Within r2SCAN+rVV10, Li2BaSb2 (I4/mmm) is found to have a calculated density of 4.90 g/cm³ and a cohesive energy of the solid of 3.16 eV per atom.

InZn₄Tb₅ (P4/mmm) was studied in r2SCAN meta-GGA, where its calculated density equals 8.33 g/cm³, its formation energy with respect to competing phases equals 2 meV atom⁻¹ and its electronic density of states at the Fermi level N(EF) equals 0.81 per eV per atom.

Ti3AlN (Pm-3m) was studied in r2SCAN meta-GGA, where its calculated density equals 4.41 g/cm³, its formation energy with respect to competing phases equals 54 meV atom⁻¹, its cohesive energy of the solid equals 5.52 eV per atom and its electronic density of states at the Fermi level N(EF) equals 0.78 per eV per atom.

Within r2SCAN+rVV10, CuLaBaSe₃ (Pnma) is found to have a calculated density of 5.76 g/cm³, a formation energy with respect to competing phases of -45 meV atom⁻¹ and a cohesive energy of the solid of 4.98 eV per atom.

Within r2SCAN+rVV10, Pt₄BaGe₂ (P4₂/mnm) is found to have a calculated density of 13.84 g/cm³, a cohesive energy of the solid of 5.60 eV per atom and an electronic density of states at the Fermi level N(EF) of 0.468 per eV per atom.

Zr₆N₅ (C2/m) was studied in r2SCAN meta-GGA, where its calculated density equals 7.06 g/cm³, its formation energy with respect to competing phases equals 0 meV atom⁻¹, its cohesive energy of the solid equals 7.08 eV per atom and its electronic density of states at the Fermi level N(EF) equals 0.38 per eV per atom.

Cs₂SiS₃ (C2/m) was studied in r2SCAN+rVV10, where its calculated density equals 3.32 g/cm³, its formation energy with respect to competing phases equals -45 meV atom⁻¹ and its cohesive energy of the solid equals 3.96 eV per atom.

Within r2SCAN meta-GGA, Ca₄NaB₃N₆ (Im-3m) is found to have a calculated density of 2.65 g/cm³, a formation energy with respect to competing phases of -17 meV atom⁻¹ and a cohesive energy of the solid of 5.33 eV per atom.

AgHf₂N (P6₃/mmc) was studied in r2SCAN meta-GGA, where its calculated density equals 12.42 g/cm³, its formation energy with respect to competing phases equals 102 meV atom⁻¹, its cohesive energy of the solid equals 6.07 eV per atom and its electronic density of states at the Fermi level N(EF) equals 0.27 per eV per atom.

Ga₂Ir₃La (P6/mmm) was studied in r2SCAN meta-GGA, where its calculated density equals 13.40 g/cm³, its formation energy with respect to competing phases equals -41 meV atom⁻¹, its cohesive energy of the solid equals 5.91 eV per atom and its electronic density of states at the Fermi level N(EF) equals 0.56 per eV per atom.

Within r2SCAN+rVV10, Nd2BeSb4 (P-4m2) is found to have a calculated density of 7.16 g/cm³, a formation energy with respect to competing phases of -6 meV atom⁻¹ and an electronic density of states at the Fermi level N(EF) of 0.31 per eV per atom.

Within r2SCAN meta-GGA, wurtzite zinc sulfide (P6₃mc) is found to have a calculated density of 4.13 g/cm³, a formation energy with respect to competing phases of -598 meV atom⁻¹ and a cohesive energy of the solid of 3.18 eV per atom. In the lab, ZnS (P63mc) shows a density of 4.09 g/cm³ (wurtzite 2H, X-ray density). In the lab, ZnS (phase not stated) shows a cohesive energy of 147 kcal/mol, or 3.19 eV per atom (four-coordinate structure).